Simulation summary

compound & symmetry & method & remark & bulk-to-shear modulus ratio & longitudinal wave velocity [km s⁻¹] & shear wave velocity [km s⁻¹] & average acoustic velocity [km s⁻¹] & ΘD [K] & κ_min [W m-1 K-1] \\
\hline
Ca2Sr13 & P-1 & r²SCAN & metallic, and in good metals electrons carry most of the heat & 2.33 & 2.80 & 1.46 & 1.64 & 128 & 0.22 \\
Bi2CaRb2Yb & P-4m2 & r2SCAN+rVV10 & - & 1.96 & 2.43 & 1.34 & 1.49 & 128 & 0.24 \\
Sr2Cu2HfS5 & C2/m & r²SCAN & - & 1.85 & 4.58 & 2.57 & 2.86 & 310 & 0.72 \\
As2BaSe6Te2 & P-1 & r2SCAN+rVV10 & - & 2.38 & 2.63 & 1.36 & 1.53 & 146 & 0.31 \\
Cu3NiSc2 & R-3m & r²SCAN & metallic, and in good metals electrons carry most of the heat & 2.34 & 5.52 & 2.88 & 3.23 & 395 & 1.1 \\
CoCsS3Tm & Cmcm & r2SCAN+rVV10 & - & 1.56 & 3.67 & 2.16 & 2.39 & 241 & 0.51 \\
Fe5Zn3 & Cmmm & r²SCAN & metallic, and in good metals electrons carry most of the heat & 2.81 & 5.15 & 2.53 & 2.84 & 366 & 1.1 \\
Ca2PdF6 & P42/mnm & r²SCAN & - & 3.52 & 5.37 & 2.44 & 2.75 & 330 & 0.93 \\
Ge2NSc2V2 & I4/mmm & r²SCAN & metallic, and in good metals electrons carry most of the heat & 1.52 & 6.27 & 3.71 & 4.11 & 488 & 1.2 \\
Ag2Au4Ba3 & C2/m & r²SCAN & metallic, and in good metals electrons carry most of the heat & 2.58 & 2.79 & 1.41 & 1.58 & 154 & 0.33 \\
In5La4Sr & P4/mmm & r²SCAN & metallic, and in good metals electrons carry most of the heat & 2.19 & 3.38 & 1.80 & 2.01 & 190 & 0.39 \\
Ti4CoPd3 & P4/mmm & r²SCAN & metallic, and in good metals electrons carry most of the heat & 2.92 & 5.42 & 2.63 & 2.95 & 357 & 0.98 \\